Computed values

According to PET-OMat-S (machine-learned potential), As1 Cl1 In1 Tl1 [Fmmm, No. 69] has a GH of 8.17 GPa and a VRH Young's modulus of 21.67 GPa.

According to PET-OMAD-S (machine-learned potential), Al4 As5 Ga2 N1 [P3m1, No. 156] has a GH of 23.15 GPa, a VRH Young's modulus of 63.06 GPa, a C11 of 102.1 GPa, a C12 of 81.26 GPa, a C13 of 39.99 GPa and a C33 of 158.2 GPa.